Within r2SCAN+U, orthorhombic MgNiMoO(PO₄)₂ in Pnma is found to have a principal EFG component Vzz at the Mg site of 0.82 ×10²¹ V/m², an asymmetry parameter of the electric field gradient at Mg of 0.36, a magnitude of the Mg quadrupole coupling constant of 3.95 MHz, a maximum magnesium nuclear quadrupole resonance (NQR) frequency of 1.16 MHz, a principal EFG component Vzz at the Ni site of 1.00 ×10²¹ V/m² and an asymmetry parameter of the electric field gradient at Ni of 0.29.